Calculated properties

Task: estimate the HSE06-D3(BJ)//r2SCAN+rVV10 result for the reaction O-AlH2(NEtMe2)* + H2O → O-AlH(OH)(NEtMe2)* + H2 (co-reactant's ligand exchange; following O-H* + AlH3(NEtMe2) → O-AlH2(NEtMe2)* + H2; the grafted Al is bonded to one O of the surface) on α-cristobalite SiO2(101) with a single-silanol surface concentration of 4.9 × 10¹⁴ cm⁻² (lateral cell size 1.63 nm²) (remark: r2SCAN+rVV10 missed its lab check on barriers).
Answer: activation energy from the adsorbed state 0.65 eV, transition-state energy relative to the separated reactants -0.09 eV and reverse barrier from the adsorbed products 1.41 eV